First-principles data

wurtzite Al0.67Sc0.33N(0001) capacitor with short-circuited Mo(110) electrodes, 8 cation planes thick, ordered alloy with zigzag chains of the rarer cation, bcc Mo strained to fit the film, abrupt single-domain model, with 1/3 N added for each outermost cation at its top interface, polarized toward the top interface, at the interface that the polarization points away from / r2SCAN+rVV10 (remark: not checked against measurements) / areal density of contacts from the film's Sc to the electrode's Mo 15.7 per nm² / shortest length of contacts from the film's Sc to the electrode's Mo 2.75 Å / mean length of contacts from the film's Sc to the electrode's Mo 3.28 Å